DFT results

| Compound | Symmetry | System | Theory | Remark | net μ_spin per cell [Bohr magnetons] | Maximum atom-resolved spin moment [Bohr magnetons] |
|---|---|---|---|---|---|---|
| CsHF | C2/m | O at the F position, 1/8 substitution | PBEsol | - | 1 | 0.029 |
| WV3SeTe7 | Cm | neutral Te monovacancy (site 5 of 7), 36-atom supercell | HSEsol | - | 11.01 | 1.934 |
| Tl3VSe4 | I-43m | Cl at the Se position, 1/16 substitution | r2SCAN | - | 1.001 | 1.210 |
| CsAcS2 | R-3m | Cl at the S position, 1/14 substitution | r2SCAN | doubtful | 0.000 | 0.000 |
| Co3B2O6 | Pnnm | Cu at the Co position (site 1 of 2), 1/12 substitution | SOGGA11 | not the ground state | 34 | 2.661 |
| tetragonal strontium titanium oxide | I4/mcm | Li at the Ti position, 1/8 substitution | r2SCAN | doubtful: the moment doesn't fit the electron count, so bands are partly filled on this k-mesh | 2.814 | 0.283 |
| Ca2OsInO6 | P21/c | neutral O monovacancy (next to 1 Os), 40-atom supercell | r²SCAN+rVV10 | not the ground state | 12 | 1.625 |
| BeZn3Se4 | R3m | Sb at the Se position (site 4 of 4), 1/16 substitution | r2SCAN | doubtful: the moment doesn't fit the electron count, so bands are partly filled on this k-mesh | 0.778 | 0.160 |
| AgGaSnS4 | I-4 | Bi at the Sn position, 1/5 substitution | r²SCAN+rVV10 | - | 1 | 0.155 |
| Mo2N3 | Cm | neutral interstitial C, 30-atom supercell | r2SCAN | - | 0.042 | 0.026 |
| Cs2PuO2Cl4 (dicesium plutonyl tetrachloride) | C2/m | N at the O position, N doping level: 25% | HLE17 | - | 4.999 | 3.547 |
| orthorhombic CaZrO3 | Pnma | Ta substituting for Ca, 12.5% Ta | GAM | - | 0.999 | 0.585 |
| M'-yttrium orthotantalate | P2/c | Pb at the Ta position, 1/4 substitution | N12 | - | 1 | 0.204 |
| Na2H6PtO6 | P-3 | Sr at the Na position, Sr doping level: 16.7% | r²SCAN+D3(BJ) | - | 1 | 0.194 |
| Se2F | P1 | Cl at the Se position (site 4 of 4), Cl doping level: 6.25% | LDA | - | 0.999 | 0.527 |
| NaN3 (sodium azide) | R-3m | neutral interstitial O, 32-atom supercell | r²SCAN+D3(BJ)-ATM | - | 2 | 0.570 |